Calculated properties

Compound; Space group; Theory; Result
Cd2Zn2TeSe3; C2; r²SCAN+rVV10; "rms displacement at 298 K (Te, a) 0.120 Å; rms displacement at 298 K (Te, b) 0.114 Å; rms displacement at 298 K (Te, c) 0.113 Å; rms displacement at 298 K (Se, a) 0.112 Å; rms displacement at 298 K (Se, b) 0.113 Å; rms displacement at 298 K (Se, c) 0.112 Å"
ZnSe; R3m; DFT (r2SCAN); "rms displacement at 298 K (Zn, c) 0.113 Å; rms displacement at 298 K (Zn, perpendicular to c) 0.113 Å; rms displacement at 298 K (Se, c) 0.096 Å; rms displacement at 298 K (Se, perpendicular to c) 0.099 Å"
triclinic Pb2Se5; P1, No. 1; r²SCAN+rVV10; "rms displacement at 298 K (Pb, a) 0.164 Å; rms displacement at 298 K (Pb, b) 0.137 Å; rms displacement at 298 K (Pb, c) 0.136 Å; rms displacement at 298 K (Se, a) 0.117 Å; rms displacement at 298 K (Se, b) 0.132 Å; rms displacement at 298 K (Se, c) 0.132 Å"
triclinic CaVF6; P-1, No. 2; r²SCAN+U; "rms displacement at 298 K (Ca, a) 0.142 Å; rms displacement at 298 K (Ca, b) 0.138 Å; rms displacement at 298 K (Ca, c) 0.126 Å; rms displacement at 298 K (V, a) 0.125 Å; rms displacement at 298 K (V, b) 0.124 Å; rms displacement at 298 K (V, c) 0.113 Å"
CaLaO2(O2); Cm; DFT (r2SCAN); "rms displacement at 298 K (Ca, a) 0.093 Å; rms displacement at 298 K (Ca, b) 0.098 Å; rms displacement at 298 K (Ca, c) 0.090 Å; rms displacement at 298 K (La, a) 0.074 Å; rms displacement at 298 K (La, b) 0.077 Å; rms displacement at 298 K (La, c) 0.089 Å"
monoclinic Mg2ZnO3; Cc, No. 9; DFT (r2SCAN); "rms displacement at 298 K (O, a) 0.079 Å; rms displacement at 298 K (O, b) 0.079 Å; rms displacement at 298 K (O, c) 0.079 Å"
LaNiTeO6; C2; r²SCAN+U; "rms displacement at 298 K (La, a) 0.083 Å; rms displacement at 298 K (La, b) 0.088 Å; rms displacement at 298 K (La, c) 0.065 Å; rms displacement at 298 K (Ni, a) 0.065 Å; rms displacement at 298 K (Ni, b) 0.060 Å; rms displacement at 298 K (Ni, c) 0.074 Å"
CsReF6; R-3; DFT (r2SCAN); "rms displacement at 298 K (Cs, c) 0.187 Å; rms displacement at 298 K (Cs, perpendicular to c) 0.174 Å; rms displacement at 298 K (Re, c) 0.174 Å; rms displacement at 298 K (Re, perpendicular to c) 0.145 Å; rms displacement at 298 K (F, c) 0.235 Å; rms displacement at 298 K (F, perpendicular to c) 0.202 Å"
K2MgSnTe4; I-42m; r²SCAN+rVV10; "rms displacement at 298 K (Te, c) 0.129 Å; rms displacement at 298 K (Te, perpendicular to c) 0.127 Å"
rhombohedral CdAl4As4Se; R3m, No. 160; DFT (r2SCAN); "rms displacement at 298 K (Cd, c) 0.112 Å; rms displacement at 298 K (Cd, perpendicular to c) 0.139 Å; rms displacement at 298 K (Al, c) 0.095 Å; rms displacement at 298 K (Al, perpendicular to c) 0.095 Å; rms displacement at 298 K (As, c) 0.091 Å; rms displacement at 298 K (As, perpendicular to c) 0.090 Å"
rhombohedral Mg2TiSnO6; R3, No. 146; DFT (r2SCAN); "rms displacement at 298 K (Mg, c) 0.073 Å; rms displacement at 298 K (Mg, perpendicular to c) 0.068 Å; rms displacement at 298 K (Ti, c) 0.057 Å; rms displacement at 298 K (Ti, perpendicular to c) 0.058 Å; rms displacement at 298 K (Sn, c) 0.055 Å; rms displacement at 298 K (Sn, perpendicular to c) 0.054 Å"
orthorhombic lithium hydrogen selenite; P2_12_12_1, No. 19; DFT (r2SCAN); "rms displacement at 298 K (Li, a) 0.145 Å; rms displacement at 298 K (Li, b) 0.143 Å; rms displacement at 298 K (Li, c) 0.124 Å; rms displacement at 298 K (H, a) 0.172 Å; rms displacement at 298 K (H, b) 0.158 Å; rms displacement at 298 K (H, c) 0.198 Å"
monoclinic FeZr2S4; Cm, No. 8; DFT (r2SCAN); "rms displacement at 298 K (S, a) 0.081 Å; rms displacement at 298 K (S, b) 0.081 Å; rms displacement at 298 K (S, c) 0.081 Å"
monoclinic vanadyl trifluoride; P2_1/c, No. 14; r²SCAN+rVV10; "rms displacement at 298 K (V, a) 0.090 Å; rms displacement at 298 K (V, b) 0.085 Å; rms displacement at 298 K (V, c) 0.101 Å; rms displacement at 298 K (O, a) 0.104 Å; rms displacement at 298 K (O, b) 0.097 Å; rms displacement at 298 K (O, c) 0.122 Å"
monoclinic CuCdAlS3; Cm, No. 8; DFT (r2SCAN); "rms displacement at 298 K (Al, a) 0.095 Å; rms displacement at 298 K (Al, b) 0.095 Å; rms displacement at 298 K (Al, c) 0.094 Å; rms displacement at 298 K (S, a) 0.098 Å; rms displacement at 298 K (S, b) 0.100 Å; rms displacement at 298 K (S, c) 0.097 Å"
orthorhombic Ca2BiZnO5; Cmc2_1, No. 36; DFT (r2SCAN); "rms displacement at 298 K (Ca, a) 0.082 Å; rms displacement at 298 K (Ca, b) 0.086 Å; rms displacement at 298 K (Ca, c) 0.096 Å; rms displacement at 298 K (Bi, a) 0.070 Å; rms displacement at 298 K (Bi, b) 0.079 Å; rms displacement at 298 K (Bi, c) 0.076 Å"